r2SCAN predicts that Ti2CuGa (P4/mmm) has a log moment slope with log volume of 0.59 and a hydrostatic bulk modulus of 129 GPa.